Simulation summary

r²SCAN-D4/SMD//B3LYP-D4 with 12 explicit outer waters gives the complexation reaction [Ru(OH)4(H2O)2] + HF ⇌ [RuF(OH)3(H2O)2] + H2O in aqueous medium (remark: not checked against measurements, and ωB97M-V/SMD's mean absolute error on binding constants is 1.8 log units) a log10 of the equilibrium constant at 25 °C of 0.7.